Simulation summary

With DFT (PBEsol), we obtain for MnAu5 in Cmmm (on the lattice of MnPd5) (remark: without LO-TO splitting) a top optical phonon of 242 cm-1. With sX-LDA, we obtain for Ga3Al2Bi3Sb2 in C2 (+2.4% biaxial strain in the (001) plane, other dimensions held) a calculated band gap of 0.00 eV. With TPSSh, we obtain for monoclinic Cs₂LaBiS₄ in P2/m a calculated smallest direct gap of 2.878 eV. Calculations on CoCuAl in P4/nmm with LDA (VWN) yield a calculated band gap of 0.00 eV.